amorphous-phase InGaZnO₄, reaction Ga-O + NH3 → Ga-NH2 + H-O of one molecule with one Ga-O bond, breaking one 1.85 Å bond picked to give a low-energy product, where the target Ga has 5 bonds to O and the outgoing O has 1 to Ga and 2 to In, the breaking one meeting the others at 97° and 150° by transition-state theory on r²SCAN+rVV10 (remark: not checked against measurements; a learned potential made the glass; other bonds change too; may be several orders of magnitude too high; the search is unsure in glasses with a metal; includes the molecule's move from another atom, where it may react more easily; the attacked bond doesn't fully break; no tunnelling or back reaction) → common logarithm of the rate constant in s⁻¹ at T = 25 °C, given a molecule neighboring the bond -10.4